DFT results

With DFT-r2SCAN, we obtain for K2Na2Eu4Ta2O13 (C2/c) a Na NQCC (absolute value) of 1.74 MHz, a highest nuclear quadrupole resonance frequency of sodium of 0.881 MHz, an electric field gradient Vzz at Ta of 22.8 ×10²¹ V/m², an EFG asymmetry parameter η at the Ta site of 0.83, a Ta NQCC (absolute value) of 1748 MHz and a highest nuclear quadrupole resonance frequency of tantalum of 347 MHz.

With DFT-r2SCAN, we obtain for NiSb₂Ti₄ (I4/mcm, No. 140) a Ni NQCC (absolute value) of 6.01 MHz, a highest nuclear quadrupole resonance frequency of nickel of 3.00 MHz, an electric field gradient Vzz at Sb of -3.81 ×10²¹ V/m², an EFG asymmetry parameter η at the Sb site of 0.43, a Sb NQCC (absolute value) of 50.0 MHz and a highest nuclear quadrupole resonance frequency of antimony of 14.5 MHz.